DFT results

RPBE ΔSCF on r²SCAN+rVV10 geometries run on clean (111) surface of rhodium, surface Rh atom (bonded to H and 9 Rh; level with the adsorbate-free surface's top heavy atom; one of 6 alike) beside reacted SiH3(NMe2) (split into C2H6NSi (on Rh) and 3 × H (on Rh)), surface coverage 1.01 nm⁻² (remark: its lab check passed, but had no case like this; other products may be lower) finished: Rh 3d5/2 BE (vs. E_F, one-point calibration to experiment) = 306.83 eV, binding energy offset of the rhodium 3d5/2 photoemission peak from the substrate's own peak = -0.39 eV